First-principles data

r2SCAN meta-GGA predicts that Sr5Sn2Ge (Pbcm, no. 57) has a ΔH_f of -0.7 eV per atom.
r2SCAN+rVV10 gives NiAs2S4 (P21/c, no. 14) a volume of 21 Å^3/atom.
r2SCAN meta-GGA predicts that monoclinic Sm2O3 has a ΔH_f of -3.7 eV per atom. Experimentally, it has a formation enthalpy of -1815.4 kJ/mol, or -3.7631 eV/atom (B-type monoclinic).
r2SCAN+rVV10 gives BiCu3SnS4 (P3, no. 143) a volume of 21 Å^3/atom.
the learned potential PET-MAD, at its own relaxed structure and not DFT's predicts that RuSi2 (P4/mmm) has a MLIP-relaxed volume of 14.18 Å^3/atom, an E_f (MLIP energies, MLIP-relaxed geometries) of -0.390 eV per atom and a MLIP energy above competing phases (MLIP-relaxed structures) of 161 meV atom⁻¹. In experiments on RuSi2 (phase not stated), the formation enthalpy is -0.231 eV/atom (298 K).
HSE06 hybrid DFT gives Cs2ReF6 (P-3m1, no. 164) a calculated energy gap of 4.2 eV.
r2SCAN+rVV10 gives Rb4MgCr3Cl12 (Im-3, no. 204) a maximum local moment m_max of 3.45 Bohr magnetons, a μ_0M of 0.29 T and an energetic preference for ferromagnetism over the lowest-lying alternative ordering of 38.8 meV per magnetic atom.
r2SCAN meta-GGA predicts that HfTc4C5 (P63/mmc, no. 194) has a magnetization M of 0.0 Bohr magnetons per atom.
r2SCAN meta-GGA predicts that TmPtScO5 (P1) has a ΔH_f of -2.7 eV per atom.
r2SCAN meta-GGA predicts that Mg3Ga2N4 (C2/c) has a ρ of 4.40 g/cm3, an atomisation energy per atom of 3.79 eV per atom and a DOS at the Fermi level of 0.006 per eV per atom.
r2SCAN+U gives ZnSc2GeO6 (P21/m, no. 11) a ρ of 5.15 g/cm3.
r2SCAN meta-GGA gives Mn3FeGe3 (Pm, no. 6) a volume of 14 Å^3/atom.
r2SCAN+rVV10 gives B2TeS2 (P1) a ΔH_f of -0.4 eV per atom.
r2SCAN+rVV10 predicts that Hf(CO3)2 (P21/c, no. 14) has a ρ of 4.51 g/cm3, an energy relative to competing phases of 19 meV atom⁻¹ and an atomisation energy per atom of 6.55 eV per atom.
r2SCAN meta-GGA predicts that SmFe10Si2 (Immm, no. 71) has a shear modulus of 79 GPa and a Young's modulus of 198 GPa.
r2SCAN+U+rVV10 gives Bi2VO4 (P2/m, no. 10) a ΔH_f of -1.7 eV per atom.